Simulation summary

* baddeleyite (ZrO2), complex of zirconium-site gallium and a missing oxygen atom, charge +2, spin 1/2, on the O site with 3 Zr at a mean 2.09 Å, about C1 symmetry, nucleus: Zr with 7 O at 2.04 to 2.28 Å, 4.7 Å from the atom with the most spin: PBEsol on HSE06 geometries quadrupole interaction constant eQV_zz/h for zirconium-91 -29.8 MHz, local spin population from Voronoi analysis 0.003 electrons
* Hf1 O4 Zr1 [Pc], complex of hafnium-site aluminum and the hydrogen interstitial, polar orthorhombic phase, Hf and Zr in alternate (001) planes, charge -1, spin 1/2, about C1 symmetry, nucleus: Zr with 7 O at 2.04 to 2.31 Å, 3.55 Å from the atom with the most spin: DD-PBE0 on HSE06 geometries (remark: not checked against measurements; this charge is never the stable one) quadrupole interaction constant eQV_zz/h for zirconium-91 21.6 MHz